Simulation summary

1. gaseous CrO2Cl⁺, cation of: chlorodioxochromium: ωB97M-V//ωB97X-D3(BJ) ground-state spin multiplicity (2S + 1) 1
2. gaseous RuCl3: ωB97M-V//ωB97X-D3(BJ) spin multiplicity of the ground state 4
3. gaseous BI: ωB97M-V//PBE0-D3(BJ) ground-state multiplicity 1
4. gaseous RuCl2⁻, anion of: ruthenium dichloride: ωB97M-V//ωB97X-D3(BJ) ground-state spin multiplicity (2S + 1) 4
5. gaseous YMe2⁻, anion of: dimethylyttrium: ωB97M-V//ωB97X-D3(BJ) ground-state spin multiplicity (2S + 1) 1
6. gaseous GeH2: ωB97M-V//PBE0-D3(BJ) ground-state multiplicity 1
7. gaseous Ni(PMe3), name: (trimethylphosphine)nickel: ωB97M-V//ωB97X-D3(BJ) (remark: a ground state's spin is unsure) ground-state spin multiplicity (2S + 1) 1
8. gaseous CaMe⁻, anion of: methylcalcium: ωB97M-V//ωB97X-D3(BJ) ground-state spin multiplicity (2S + 1) 1
9. gaseous GeEt⁻, anion of: ethylgermanium: ωB97M-V//ωB97X-D3(BJ) ground-state spin multiplicity (2S + 1) 3
10. gaseous RuBr(CO)2⁻, anion of: bromodicarbonylruthenium: ωB97M-V//ωB97X-D3(BJ) ground-state spin multiplicity (2S + 1) 1
11. gaseous FeH2(CO)2, name: dicarbonyldihydridoiron: ωB97M-V//ωB97X-D3(BJ) ground-state spin multiplicity (2S + 1) 3
12. gaseous C(OH)2, name: dihydroxocarbon: ωB97M-V//ωB97X-D3(BJ) ground-state spin multiplicity (2S + 1) 1